First-principles data

OH-terminated α-cristobalite SiO₂(101) with 4.9 OH nm⁻² as single silanols, reaction O-Hf(OiPr)3* → O-HfH(OiPr)2* + Me2C=O (β-hydride elimination; following O-H* + Hf(OiPr)4 → O-Hf(OiPr)3* + iPrOH; the grafted Hf is bonded to one O and one OH of the surface), A_cell = 1.63 nm² by r2SCAN+rVV10 → ZPE correction to the activation barrier -0.17 eV, zero-point correction to ΔE_rxn to the separated products -0.22 eV
Ge(100)-(2×1) with one SH and one H on each dimer, all SH on the same side of the dimer row, etch step (*Ge)2(*GeH)Ge(SH) + HCl(g) → (*Ge)2GeCl(SH) + *GeH2 (HCl breaking the Ge-Ge dimer bond), site Ge starting with bonds to S at 2.26 Å and to Ge at 2.45, 2.46, 2.50 Å, 1.28 nm² cell by r2SCAN+rVV10 → change in zero-point energy from the adsorbed state to the transition state -0.09 eV, ZPVE correction to the saddle-point energy relative to isolated reactants -0.04 eV, ZPE contribution to the adsorption energy of the unreacted adsorbed state 0.05 eV, change in zero-point energy from the separated reactants to the product 0.06 eV
unpassivated β-Si₃N₄ (101̄0) surface, etch step HF(g) → F (on 1 Si) + H (on 1 N), with the surface's N-Si parted (HF splitting its H-F bond, starting over Si and N), A_cell = 1.32 nm² by r2SCAN+rVV10 → vibrational zero-point correction to ΔE‡ with respect to the pre-reaction adsorption complex -0.05 eV, ΔE_ZPE of the transition state vs. separated reactants 0.03 eV, ZPE(adsorbed reactant state) − ZPE(separated reactants) 0.08 eV, zero-point vibrational energy (ZPVE) contribution to the reaction energy from isolated reactants to product 0.14 eV